Calculated properties

HSE06 run on VW₂Si₂Ge (space group Cmmm) (remark: doubtful: it includes the strain energy of another functional's geometry) finished: ΔHf = 0.16 eV/atom
PET-OMAD-S (machine-learned potential) run on AlGaIn₆As₈ (space group R3m) finished: ΔHf = -0.22 eV/atom